Simulation summary

orthorhombic W3CrO12 (#25) | PBEsol | volume: 13.5 Å³/atom
rhombohedral Hg2Cd3S2Se3 (#160) | PET-OMat-S (machine-learned potential) (remark: without LO-TO splitting) | highest zone-center phonon: 258 cm-1
AlGa3O6 (R3), -0.8% biaxial strain in the (10-10) plane | PBEsol (remark: doubtful) | hole mass (harmonic mean over directions): 1.481 m_e
Ga5AlP6 (Pm), +3% biaxial strain in the (001) plane, other dimensions held | LDA | calculated band gap: 1.10 eV
tetragonal BaCo2Bi2O (#123), -2.25% equibiaxial strain in (001), other strain components zero | PBEsol | density of states within about 0.2 eV of the Fermi level: 1.043 states/eV per atom | spin polarisation near the Fermi level: -31.02 % | largest spin moment on one atom: 1.212 μB
HfMoCo4 (F-43m) | PBEsol | formation energy: -0.17 eV/atom
alpha-Na2MoO4 | PBE | formation energy: -2.14 eV/atom [expt.: formation enthalpy -1468.1 kJ/mol (298 K)]
rhombohedral InGaAl2O6 (#146), P = 5 GPa | GW (G₀W₀@PBE) | calculated band gap: 5.45 eV